{"compound": "F located at the Σ7 (321)[-111] symmetrical tilt grain boundary in body-centred cubic Mo", "system": "replacing Mo at the most compressed boundary site, coverage of one solute atom per 0.93 nm²", "method": "r²SCAN", "remark": "this method missed its lab check; the solute relaxes over 1 Å off that site", "segregation energy from a substitutional site in bulk Mo (negative if bound) [eV]": -1.82}